{"compound": "the aqueous equilibrium [Ni(H2O)6]²⁺ + C2H3N3 ⇌ [Ni(C2H3N3)(H2O)5]²⁺ + H2O", "system": "ligand, in any protonation state: 1,2,4-triazole", "method": "r2SCAN-D4/SMD//B3LYP-D4 with 12 explicit outer waters", "remark": "the same calculation in ωB97M-V/SMD missed its lab check; the method's mean absolute error on like measurements is 1.9 log units", "log10 K_assoc at T = 25 °C": 4.7}
{"compound": "reaction [In(H2O)6]³⁺ + C3H4N2 ⇌ [In(C3H4N2)(H2O)5]³⁺ + H2O in aqueous solution", "system": "ligand, in any protonation state: imidazole", "method": "PBE0-D3(BJ)/SMD//B3LYP-D4 with 12 explicit outer waters", "remark": "the same calculation in ωB97M-V/SMD missed its lab check; the method's mean absolute error on like measurements is 2.2 log units", "log10 K_assoc at T = 25 °C": 5.8}
{"compound": "reaction [Zn(C2H8N2)(H2O)4]²⁺ + C2H8N2 ⇌ [Zn(C2H8N2)2(H2O)2]²⁺ + 2 H2O in aqueous solution", "system": "ligand, in any protonation state: ethylenediamine", "method": "r2SCAN-D4/SMD//B3LYP-D4 with no outer waters", "remark": "the same calculation in ωB97M-V/SMD missed its lab check; the method's mean absolute error on like measurements is 8.8 log units", "log10 K_assoc at T = 25 °C": 9.5}
{"compound": "the aqueous equilibrium [Ga(H2O)6]³⁺ + C3H10N2 ⇌ [Ga(C3H10N2)(H2O)4]³⁺ + 2 H2O", "system": "ligand, in any protonation state: 1,3-diaminopropane", "method": "DLPNO-CCSD(T)/CBS//B3LYP-D4 plus ωB97M-V/SMD solvation with no outer waters", "remark": "the same calculation in ωB97M-V/SMD missed its lab check; the method's mean absolute error on like measurements is 9.5 log units", "log10 K_assoc at T = 25 °C": 19.4}
{"compound": "the aqueous equilibrium [Cu(C2H7NO)(H2O)2]⁺ + C2H7NO ⇌ [Cu(C2H7NO)2]⁺ + 2 H2O", "system": "ligand, in any protonation state: ethanolamine", "method": "ωB97M-V/C-PCM//B3LYP-D4 with no outer waters", "remark": "the same calculation in ωB97M-V/SMD missed its lab check", "log10 K_assoc at T = 25 °C": 8.8}
{"compound": "aqueous-phase ligand substitution step [Co(C2H3N3)(H2O)5]²⁺ + C2H3N3 ⇄ [Co(C2H3N3)2(H2O)4]²⁺ + H2O", "system": "ligand, in any protonation state: 1,2,4-triazole", "method": "ωB97M-V/SMD//B3LYP-D4 with no outer waters", "remark": "this method missed its lab check; the method's mean absolute error on like measurements is 8.1 log units", "log10 K_assoc at T = 25 °C": -0.6, "standard free energy of reaction (ΔG°_r, 25 °C) [kJ/mol]": 3.6}
{"compound": "the aqueous equilibrium [Ni(H2O)6]²⁺ + C2H3N4⁻ ⇌ [Ni(C2H4N4)(OH)(H2O)4]⁺ + H2O", "system": "ligand, in any protonation state: 3-amino-1,2,4-triazole", "method": "ωB97M-V/SMD//B3LYP-D4 with 12 explicit outer waters", "remark": "this method missed its lab check; the method's mean absolute error on like measurements is 1.8 log units", "log10 K_assoc at T = 25 °C": 7.9, "standard free energy of reaction (ΔG°_r, 25 °C) [kJ/mol]": -45.1}
{"compound": "the aqueous equilibrium [MoF2(H2O)4]⁺ + F⁻ ⇌ [MoF3(H2O)3] + H2O", "method": "ωB97M-V/C-PCM//B3LYP-D4 with no outer waters", "remark": "the same calculation in ωB97M-V/SMD missed its lab check", "log10 K_assoc at T = 25 °C": 17.9}
{"compound": "ligand exchange in water ([Au(H2O)2]⁺ + C3H3N2⁻ ⇄ [Au(C3H4N2)(OH)] + H2O)", "system": "ligand, in any protonation state: imidazole", "method": "ωB97M-V/SMD//B3LYP-D4 with 12 explicit outer waters", "remark": "this method missed its lab check; the method's mean absolute error on like measurements is 1.8 log units", "log10 K_assoc at T = 25 °C": 20.2, "standard free energy of reaction (ΔG°_r, 25 °C) [kJ/mol]": -115.4}
{"compound": "formation of [In(C6H4O2)(H2O)4]⁺ from [In(H2O)6]³⁺ and C6H4O2²⁻ in aqueous solution with release of 2 H2O", "system": "ligand, in any protonation state: catecholate", "method": "PBE0-D3(BJ)/SMD//B3LYP-D4 with 12 explicit outer waters", "remark": "the same calculation in ωB97M-V/SMD missed its lab check; the method's mean absolute error on like measurements is 2.2 log units", "log10 K_assoc at T = 25 °C": 20.3}
{"compound": "the aqueous equilibrium [Co(H2O)6]²⁺ + C2H3O2⁻ ⇌ [Co(C2H3O2)(H2O)5]⁺ + H2O", "system": "ligand, in any protonation state: acetate", "method": "r2SCAN-D4/SMD//B3LYP-D4 with no outer waters", "remark": "the same calculation in ωB97M-V/SMD missed its lab check; the method's mean absolute error on like measurements is 8.8 log units", "log10 K_assoc at T = 25 °C": 8.4}
{"compound": "reaction [Cd(H2O)7]²⁺ + C3H4N2 ⇌ [Cd(C3H4N2)(H2O)5]²⁺ + 2 H2O in aqueous solution", "system": "ligand, in any protonation state: pyrazole", "method": "ωB97M-V/SMD//B3LYP-D4 with 12 explicit outer waters plus a DLPNO-CCSD(T) correction found without them", "remark": "the same calculation in ωB97M-V/SMD missed its lab check; the method's mean absolute error on like measurements is 2.3 log units", "log10 K_assoc at T = 25 °C": 4.1}